First-principles data

monoclinic ZrO2, Ge_Zr–N_O | DFT-HSE06 (remark: shallow levels aren't counted) | lowest stable q: -3 e
Ba8AgN2 (C2/m), (001) surface, ending in half a plane of Ag over 3 Ba | r2SCAN+rVV10 | direction-averaged surface stress (tensile positive): 0.0 N/m
europium cadmium arsenide Eu2CdAs2 (Cmc21), (100)-oriented surface, Eu2CdAs2 termination above Eu2CdAs2 | r2SCAN+rVV10 | Δz of surface Cd (positive away from the slab center): -0.01 angstrom
27R-SiC (R3m), V_C, 3a (0, 0, 0.25), allowed μi giving the lowest defect ΔHf | r2SCAN with HSE06 band edges | defect formation energy at the valence band maximum (q = +2): 0.51 eV | defect formation energy at the valence band maximum (q = +1): 2.19 eV | defect formation energy at the valence band maximum (q = 0): 4.20 eV | defect formation energy at the valence band maximum (q = -1): 6.99 eV | defect formation energy at the valence band maximum (q = -2): 9.86 eV
LiCa2C3H (P4/mbm), Si_C, Wyckoff position 4g (0.36, 0.86, 0), chemical potential limit giving the lowest defect formation energy | r2SCAN with HSE06 band edges | defect formation energy at the valence band maximum (q = +1): 1.97 eV | defect formation energy at the valence band maximum (q = 0): 1.79 eV
praseodymium osmium boride PrOs4B4 (P42/n), (110)-oriented surface, half a layer of Pr termination above B | DFT-r2SCAN | direction-averaged surface stress (tensile positive): 0.5 N/m
Ba2Ho(BO3)2Cl (P21/m), Si on B's site, site 2e at 0.62 0.25 0.27 | r2SCAN with HSE06 band edges (remark: 4f levels left out) | donor level (1+/0) above Ev: 4.29 eV | donor level (1+/0) below Ec: 1.53 eV | acceptor level (0/1-) above Ev: 4.37 eV | acceptor level (0/1-) below Ec: 1.45 eV
indium gallium zinc oxide InGaZnO4 (P2/m), migration of the sodium interstitial, ordered crystalline, q=+1 | DFT-r2SCAN | migration barrier height along [0 1 0]: 0.79 eV | upper limit of the migration energy within the (0 0 1) plane: 1.23 eV